Simulation summary

When the band of the O-H stretch of weakly hydrogen-bonded OH bonded to Si (mixed with the O-H stretch of hydrogen-bonded OH bonded to Si; one mode per cell) at the reacting site before the step O-H* + O-Si(nPr)Cl2* → (O)2Si(nPr)Cl* + HCl (earlier: Si(nPr)Cl3 binds at O-H and loses Cl as HCl) on amorphous SiO2 slab bearing 4.1 OH per square nanometer of surface (1.5 nm² supercell) is calculated with PBEsol (remark: not checked against measurements; one small patch, and a learned potential made the glass; rough, from few k-points), the in-plane IR intensity per cell (x + y) is 630 km/mol. We ran PBEsol on the band of the antisymmetric Si-C stretch of CH3 bonded to Si (mixed with the rock of CH3 bonded to Si; 2 modes per cell) at the reacting site after the step SiMe3(NMe2) → SiMe3* + NMe2* on adsorbate-free Si(100) with tilted dimers in a p(2×2) arrangement (1.2 nm² supercell) (remark: not checked against measurements; the product may have lower forms; rough, from few k-points) and found that its in-plane IR intensity per cell (x + y) is 36 km/mol.